Computed values

## TaTi3Si4 [Pmmm], Nb substituting for Ta, 1 in 4
PBEsol results
substitution energy: -0.2 eV

## 2H-tungsten disulphide [No. 194], Cr dopant on a W site (Cr$_{W}$), 1/8 substitution
MACE-MPA-0 (machine-learned potential) results
remark: doubtful: it includes the strain energy of another functional's geometry
substitution energy: 1.1 eV

## monoclinic In$_2$GaSb$_3$ (indium gallium antimonide) [No. 6], Ge dopant on a Sb site (Ge$_{Sb}$) (site 2 of 6), 1/12 substitution
PBEsol results
remark: doubtful
substitution energy: 0.5 eV

## trigonal CdZn$_2$O$_3$ (cadmium zinc oxide) [No. 156], Ga dopant on a Cd site (Ga$_{Cd}$), 1/4 substitution
PBE results
substitution energy: -2.0 eV

## trigonal Ge$_5$S$_7$Se$_3$ [No. 156], Te dopant on a Se site (Te$_{Se}$) (site 2 of 3), 1/12 substitution
PBE+D3(BJ) results
substitution energy: 0.4 eV

## cementite-type Pd$_3$P, Te dopant on a P site (Te$_{P}$), 1/8 substitution
PET-OMAD-S (machine-learned potential) results
substitution energy: 2.0 eV

## 6H-SiC [P63mc], P substituting for C (site 2 of 3), 1 in 24
PBEsol results
remark: doubtful: it includes the strain energy of another functional's geometry
substitution energy: 2.4 eV

## rhombohedral Sc$_3$InN$_4$ (scandium indium nitride) [No. 166], O dopant on a N site (O$_{N}$) (next to 3 In and 3 Sc), 1/16 substitution
PBEsol results
substitution energy: -2.9 eV

## cubic intermetallic NiMg [No. 221], Pt dopant on a Ni site (Pt$_{Ni}$), 1/16 substitution
SevenNet-0 (machine-learned potential) results
substitution energy: -1.8 eV

## orthorhombic lead scandium tantalate (Pb$_2$ScTaO$_6$) [No. 38], Sb dopant on a Pb site (Sb$_{Pb}$), 1/6 substitution
PBE results
remark: doubtful
substitution energy: 1.7 eV

## cubic intermetallic LuAu$_2$In [No. 225], Pd dopant on an Au site (Pd$_{Au}$), 1/16 substitution
PET-OMat-S (machine-learned potential) results
substitution energy: -0.4 eV

## monoclinic SiGe [No. 8], Sb dopant on a Ge site (Sb$_{Ge}$) (site 2 of 7), 1/21 substitution
PET-OMAD-S (machine-learned potential) results
substitution energy: 0.9 eV

## hexagonal Li$_2$AgP (lithium silver phosphide) [No. 194], Mn dopant on an Ag site (Mn$_{Ag}$), 1/6 substitution
SevenNet-0 (machine-learned potential) results
substitution energy: 0.5 eV

## monoclinic MgZn$_2$O$_3$ (magnesium zinc oxide) [No. 8], La dopant on a Mg site (La$_{Mg}$), 1/6 substitution
PBE results
remark: doubtful: it includes the strain energy of another functional's geometry
substitution energy: -0.4 eV

## AlB2-type yttrium diboride [No. 191], C dopant on a B site (C$_{B}$), (0001)-oriented, in-plane biaxial strain of -1%, 1 of 16 sites doped
PBE results
substitution energy: 0.5 eV

## monoclinic WMo$_3$S$_5$Se$_3$ [No. 6], As dopant on a Se site (As$_{Se}$) (next to 3 Mo), 1/6 substitution
PET-OMat-S+D3(BJ) (machine-learned potential) results
substitution energy: 1.1 eV